r2SCAN predicts that EuGdH$_4$ (space group P4/mmm) has a site-projected magnetic moment of Eu of 6.58 μB and a site-projected magnetic moment of Gd of 6.96 μB.

r2SCAN+rVV10 predicts that Sr$_2$IrP (space group P2$_1$/m) has an average atomic basin volume of strontium from Bader analysis of 20.7 Å^3, an average atomic basin volume of iridium from Bader analysis of 34.2 Å^3 and an average atomic basin volume of phosphorus from Bader analysis of 28.0 Å^3.

r2SCAN+U predicts that Co2(AsO4)Cl (space group P21/m) has a C44 of 25.1 GPa, a C55 of 37.0 GPa, a C66 of 43.4 GPa, a C15 of 13.5 GPa, a C25 of 11.0 GPa and a C35 of 17.1 GPa.

r2SCAN+U gives Ac2FeNpO8 (space group P-1) a site-projected magnetic moment of Fe of 2.56 μB.

r2SCAN gives Mg$_5$PdIn$_4$ (space group P4/mmm) a reflection dip wavelength λ$_{dip}$ of 440 nm and a reflectance at the dip of 77 %.

r2SCAN predicts that CrNiPt3 (space group Cmcm) has a d ln M/d ln V of 1.16 and a bulk modulus −V(∂P/∂V) of 224 GPa.

r2SCAN gives ZnCr$_4$Se$_8$ (space group F$\bar{4}$3m) a volume of 21.2 Å³/atom.

r2SCAN gives LaAu$_5$S$_4$ (space group P$\bar{1}$) an electron effective mass along a direction 24° from [1$\bar{1}$0] of 0.29 m_0, a m$_e$* (16° from c*) of 0.36 m_0 and an electron effective mass along a direction 8° from [110] of 1.1 m_0.